Calculated properties

| Compound | Space group | Case | Functional | Result |
|---|---|---|---|---|
| VWN2 (vanadium tungsten nitride) | Imm2 | (100) facet, film 4.2 angstroms in thickness | MACE-MPA-0 (machine-learned potential) | surface formation energy 2.03 J m-2 |
| ordered Ta0.5Nb0.5W6 | Cmmm | - | AM05 | density of electronic states g(E) within roughly 0.4 eV on either side of the Fermi level 0.408 states/eV per atom; excess enthalpy over a mechanical mixture of I4/mmm TaW6 and I4/mmm NbW6 0.439 meV/atom |